Computed values

vdW-DF3-opt2 run on HfPt2S3Se3 (P3m1) finished: formation energy per atom = -0.75 eV atom⁻¹
PET-OMat-S (machine-learned potential) run on monoclinic Sn4HgPbS2Te4 (Cm, monoclinic) finished: formation energy per atom = -0.29 eV atom⁻¹
HSE06 run on tetragonal Ti4WIn3 (P4/mmm, tetragonal) (remark: doubtful: it includes the strain energy of another functional's geometry) finished: formation energy per atom = -0.16 eV atom⁻¹
PBEsol run on In2Ga2PSb3 (P3m1) finished: formation energy per atom = -0.10 eV atom⁻¹